Simulation summary

- bare Mo(110), C atom (bonded to H, 2 C and Mg; one of 2 alike) of intact adsorbed MgCp2, coverage 0.89 per nm²: PBEsol ΔSCF on r²SCAN+rVV10 geometries (remark: not checked against measurements; partly dissociated, with a bond stretched by over 18%) core-level C 1s binding-energy shift (relative to C bonded to H, 2 C and Mg in gaseous MgCp2, after adding the adsorbate-free surface's work function) -1.02 eV
- bare AlN(10-10), C atom (in C3H9Si; bonded to 3 H and Si, and to Al of the surface) of reacted SiMe3Cl (split into C3H9Si (on Al and N) and Cl (on Al)), coverage 1.08 per nm²: HSE06 ΔSCF on r²SCAN+rVV10 geometries (remark: not checked against measurements; other products may be lower) core-level C 1s binding-energy shift (relative to C bonded to 3 H and Si in gaseous SiMe3Cl) -0.42 eV
- bare Ru(0001) surface, C atom (in C4CrO4; bonded to O and Cr, and to 2 Ru of the surface) of reacted Cr(CO)6 (split into C4CrO4 (on Ru) and 2 × CO (on Ru)), adsorbate coverage of 0.99 per nm²: PBEsol ΔSCF on r²SCAN+rVV10 geometries (remark: not checked against measurements; other products may be lower) core-level C 1s binding-energy shift (relative to C bonded to O and Cr in gaseous Cr(CO)6, after adding the adsorbate-free surface's work function) -3.33 eV
- amorphous Si₃N₄ surface with 4.3 NH₂ and 4.3 NH groups per nm², C atom (in C5HF6O2, which has no bond to the surface; bonded to H and 2 C) of reacted hexafluoroacetylacetone (enol) (split into C5HF6O2 (with no bond to the surface) and H (on N)), adsorbate coverage of 0.86 per nm²: r²SCAN ΔSCF on r²SCAN+rVV10 geometries (remark: not checked against measurements; one small patch, and a learned potential made the glass; the surface is metastable, as it has a lower form; other products may be lower) core-level C 1s binding-energy shift (relative to C bonded to H and 2 C in gaseous Hhfac) -3.38 eV, initial-state part of the C 1s shift (relative to C bonded to H and 2 C in gaseous Hhfac) -2.21 eV, final-state (screening) part of the C 1s shift (relative to C bonded to H and 2 C in gaseous Hhfac) -1.17 eV
- bare Ir(111) surface, C atom (bonded to 3 H and C; one of 4 alike) of intact adsorbed Si(OEt)4, adsorbate coverage of 0.98 per nm²: r²SCAN ΔSCF on r²SCAN+rVV10 geometries (remark: not checked against measurements) core-level C 1s binding-energy shift (relative to C bonded to 3 H and C in gaseous Si(OEt)4, after adding the adsorbate-free surface's work function) -0.33 eV, initial-state part of the C 1s shift (relative to C bonded to 3 H and C in gaseous Si(OEt)4, after adding the adsorbate-free surface's work function) 1.50 eV, final-state (screening) part of the C 1s shift (relative to C bonded to 3 H and C in gaseous Si(OEt)4, after adding the adsorbate-free surface's work function) -1.83 eV
- dried amorphous SiO2, with strained, exposed Si and 1.4 free OH per nm², C atom (in C9H24N3Zr; bonded to 2 H, N and C; C-N 1.45 Å, C-C 1.53 Å; one of 2 alike) of reacted Zr(NEtMe)4 (split into C9H24N3Zr (on O and Si) and C3H8N (on Si)), coverage 0.69 per nm²: HSE06 ΔSCF on r²SCAN+rVV10 geometries (remark: not checked against measurements; one small patch, and a learned potential made the glass; the surface is metastable, as it has a lower form; other products may be lower) core-level C 1s binding-energy shift (relative to C bonded to 2 H, N and C in gaseous Zr(NEtMe)4) 0.40 eV
- diamond cubic Si (Fd-3m), Sb on Si's site next to interstitial C, charge +1, atom: C with 3 Si at 1.73 to 1.81 Å, part of the defect: r²SCAN ΔSCF (remark: such values missed their lab check; one k-point can split like atoms by about 0.3 eV) core-level C 1s binding-energy shift (relative to C on Si's site at charge 0) -2.15 eV, initial-state part of the C 1s shift (relative to C on Si's site at charge 0) -2.21 eV, final-state (screening) part of the C 1s shift (relative to C on Si's site at charge 0) 0.06 eV
- bare C54-TiSi2(001), C atom (bonded to H and 3 F) of intact adsorbed CHF3, coverage 0.64 per nm²: RPBE ΔSCF on r²SCAN+rVV10 geometries (remark: not checked against measurements; the thin slab distorts; the surface is metastable, as it has a lower form) core-level C 1s binding-energy shift (relative to C bonded to H and 3 F in gaseous CHF3, after adding the adsorbate-free surface's work function) -2.74 eV
- clean anatase TiO₂(101) surface, C atom (in C3H9Si; bonded to 3 H and Si; one of 3 alike) of reacted SiMe3Cl (split into C3H9Si (on O) and Cl (on Ti)), adsorbate coverage of 0.86 per nm²: HSE06 ΔSCF on r²SCAN+rVV10 geometries (remark: not checked against measurements; other products may be lower) core-level C 1s binding-energy shift (relative to C bonded to 3 H and Si in gaseous SiMe3Cl) -0.80 eV
- clean (1̄11)-oriented monoclinic ZrO₂ surface, C atom (bonded to 3 H and Si; one of 3 alike) of intact adsorbed SiMe3(NMe2), adsorbate coverage of 0.75 per nm²: HSE06 ΔSCF on r²SCAN+rVV10 geometries (remark: not checked against measurements) core-level C 1s binding-energy shift (relative to C bonded to 3 H and Si in gaseous SiMe3(NMe2)) 0.22 eV
- α-Al₂O₃, pair made of a substitutional C impurity at the Al site and a substitutional F impurity at the O site, charge 0, atom: C with 3 O at 1.49 to 1.52 Å and 1 Al at 2.11 Å, part of the defect: r²SCAN ΔSCF (remark: such values missed their lab check; less sure, as charge may have moved towards the hole) core-level C 1s binding-energy shift (relative to C on Al's site at charge +1) -4.32 eV, final-state (screening) part of the C 1s shift (relative to C on Al's site at charge +1) -0.03 eV
- SiO₂ on the {0001} faces of 4H-SiC, C atom (bonded to 4 Si at 1.78 to 1.87 Å; 2.7 Å from the defect's centre; 1.6 Å into the 4H-SiC from the interface at the Si face (0001) of 4H-SiC) at interstitial H (charge -1; 0.6 Å into the amorphous SiO2 from the interface at the Si face (0001) of 4H-SiC) in a stack: r²SCAN ΔSCF on HSE06 geometries (remark: atoms' shifts narrowly missed their lab check; one small model of the interface) core-level C 1s binding-energy shift (relative to the same atom without the defect) 0.06 eV
- amorphous HfO₂ surface at a coverage of 6.7 OH per nm², C atom (in C8H25HfN4; bonded to 3 H and N; one of 8 alike) of reacted Hf(NMe2)4 (turned into C8H25HfN4 (with H from the slab, on Hf and O)), adsorbate coverage of 0.84 per nm²: HSE06 ΔSCF on r²SCAN+rVV10 geometries (remark: not checked against measurements; one small patch, and a learned potential made the glass; other products may be lower) core-level C 1s binding-energy shift (relative to C bonded to 3 H and N in gaseous Hf(NMe2)4) -0.64 eV
- clean TiN(100), C atom (bonded to 3 F and C; one of 2 alike) of intact adsorbed hexafluoroacetylacetone (enol), adsorbate coverage of 0.86 per nm²: r²SCAN ΔSCF on r²SCAN+rVV10 geometries (remark: not checked against measurements; at best metastable, as a reacted form is lower) core-level C 1s binding-energy shift (relative to C bonded to 3 F and C in gaseous Hhfac, 1.34, 1.34, 1.34 and 1.52 Å from its heavy neighbours, after adding the adsorbate-free surface's work function) -4.19 eV, initial-state part of the C 1s shift (relative to C bonded to 3 F and C in gaseous Hhfac, 1.34, 1.34, 1.34 and 1.52 Å from its heavy neighbours, after adding the adsorbate-free surface's work function) -2.07 eV, final-state (screening) part of the C 1s shift (relative to C bonded to 3 F and C in gaseous Hhfac, 1.34, 1.34, 1.34 and 1.52 Å from its heavy neighbours, after adding the adsorbate-free surface's work function) -2.12 eV
- distorted cubic TaN(100) without adsorbates, C atom (in C6H15NSi; bonded to H, N and 2 C; one of 2 alike) of reacted SiH3(NiPr2) (split into C6H16NSi (on N and Ta) and H (on Ta)), adsorbate coverage of 0.65 per nm²: PBEsol ΔSCF on r²SCAN+rVV10 geometries (remark: not checked against measurements; the thin slab distorts; the surface is metastable, as it has a lower form; the slab is probably too thin, so it may be 0.4 eV off; other products may be lower) core-level C 1s binding-energy shift (relative to C bonded to H, N and 2 C in gaseous SiH3(NiPr2), after adding the adsorbate-free surface's work function) -1.69 eV
- hydroxylated wurtzite ZnO(0001), with 5.6 bridging OH per nm², C atom (in C2H5O3Zn; bonded to 2 H, O and C) of the adsorbed product of the step O-ZnEt* + O3 → O-Zn(CH2CH2-OOOH)* (earlier: ZnEt2 binds at O-H and loses Et as C2H6), coverage 0.92 per nm²: PBEsol ΔSCF on r²SCAN+rVV10 geometries (remark: not checked against measurements; the slab has an unscreened polarization field; the product may have lower forms) core-level C 1s binding-energy shift (relative to C bonded to 3 H and C in gaseous ZnEt2) -0.67 eV